Simulation summary

Cs2H (P-3m1, #164)
functional: r2SCAN+rVV10
formation energy: -0.12 eV/atom

LuSc3Al8 (R3m, #160)
functional: DFT-r2SCAN
volume: 18.2 Å³/atom